First-principles data

## baddeleyite-type hafnium(IV) oxide, Sr on the Hf site (Sr_Hf), net spin 2 μB at charge +2 and 1 μB at charge +1, in a metastable form at charge +1
HISS results
mass-weighted displacement ΔQ between the charge states (+2/+1): 3.12 amu^½ Å
largest displacement of an atom between the charge states (+2/+1): 0.26 Å